We ran ωB97M-V//ωB97X-D3(BJ) on the reaction BrF⁺(g) → Br⁺(g) + F(g) (remark: not checked against measurements) and found that its dissociation energy at 0 K is 2.61 eV.
We ran ωB97M-V//ωB97X-D3(BJ) on the gas-phase dissociation AsEt2⁺ → AsEt + C2H5⁺ (remark: not checked against measurements) and found that its dissociation energy at 0 K is 3.08 eV.
When the gas-phase dissociation SiF3(OtBu)⁻ (in loosely held pieces) → SiF3 + OtBu⁻ is calculated with ωB97M-V//ωB97X-D3(BJ) (remark: not checked against measurements), the dissociation energy at 0 K is 3.92 eV.
We ran ωB97M-V//ωB97X-D3(BJ) on the gas-phase dissociation 4-CF3C6H4NH2⁺ → C7H5F3N (SMILES [NH]c1ccc(C(F)(F)F)cc1) + H⁺ (parent molecule: 4-(trifluoromethyl)aniline) (remark: not checked against measurements) and found that its dissociation energy at 0 K is 9.41 eV.
When SbHF⁺ → F⁺ + SbH in the gas phase is calculated with ωB97M-V//ωB97X-D3(BJ) (remark: not checked against measurements), the dissociation energy at 0 K is 12.97 eV.
We ran ωB97M-V//ωB97X-D3(BJ) on removal of one neutral O2CH fragment from the free ZrCl3(O2CH)⁻ ion to leave ZrCl3⁻ (remark: not checked against measurements; a ground state's spin is unsure) and found that its dissociation energy at 0 K is 5.40 eV.
When the gas-phase dissociation Hf(NMe2)3(OH)⁺ → Hf(NMe2)3 + OH⁺ is calculated with ωB97M-V//ωB97X-D3(BJ) (remark: not checked against measurements), the dissociation energy at 0 K is 11.73 eV.
When removal of one neutral PH3 fragment from the free NbF5(PH3)⁻ ion to leave NbF5⁻ is calculated with ωB97M-V//ωB97X-D3(BJ) (remark: not checked against measurements), the dissociation energy at 0 K is 0.23 eV.
When the gas-phase dissociation SiOI⁻ → SiO⁻ + I is calculated with ωB97M-V//ωB97X-D3(BJ) (remark: not checked against measurements), the dissociation energy at 0 K is 3.78 eV.
When PClBr2⁻(g) → PBr2(g) + Cl⁻(g) is calculated with ωB97M-V//ωB97X-D3(BJ) (remark: not checked against measurements), the dissociation energy at 0 K is 1.25 eV.
We ran ωB97M-V//ωB97X-D3(BJ) on the gas-phase dissociation SiH2ClBr⁻ → SiH2Br + Cl⁻ (remark: not checked against measurements) and found that its dissociation energy at 0 K is 1.61 eV.
When the RuClBr2⁺ + Cl dissociation pathway of isolated RuCl2Br2⁺ is calculated with ωB97M-V//ωB97X-D3(BJ) (remark: not checked against measurements; a ground state's spin is unsure), the dissociation energy at 0 K is 2.35 eV.
When HfOBr2⁺ → O⁺ + HfBr2 in the gas phase is calculated with ωB97M-V//ωB97X-D3(BJ) (remark: not checked against measurements; spin-contaminated), the dissociation energy at 0 K is 10.74 eV.
We ran ωB97M-V//ωB97X-D3(BJ) on the RuF⁺ + H dissociation pathway of isolated RuHF⁺ (remark: not checked against measurements) and found that its dissociation energy at 0 K is 1.97 eV.
We ran ωB97M-V//ωB97X-D3(BJ) on the gas-phase dissociation Hf(NMe2)(OH)3⁺ → Hf(OH)3⁺ + NMe2 (remark: not checked against measurements) and found that its dissociation energy at 0 K is 2.93 eV.
We ran ωB97M-V//ωB97X-D3(BJ) on the gas-phase dissociation TiF4(AsH3)⁺ (in loosely held pieces) → TiF4 + AsH3⁺ (remark: not checked against measurements) and found that its dissociation energy at 0 K is 0.34 eV.